Calculated properties

With LDA on PBEsol geometries, we obtain for site-exchange disorder in Ru2Al3 (I4/mmm, no. 139) (long-range order parameter S = 0.75 (S = 1 fully ordered, S = 0 fully random), ferromagnetic starting moments) (remark: relaxed without spin) a mean absolute value of the on-site magnetic moments m_i of 0.01 μB and a maximum magnitude of the on-site magnetic moment of 0.87 μB.
With PBEsol on rescaled r2SCAN geometries, we obtain for the substitutional Mn-Si pair (both on Cu sites) in copper (Fm-3m, no. 225) (108-site supercell, pair separation 4.40 Å, lattice-site separation 4.37 Å, 2 common host neighbors) (remark: the same calculation in r2SCAN missed its lab check on indium's pairs in Cu and Ag) a binding energy (positive for attraction) of 0.012 eV.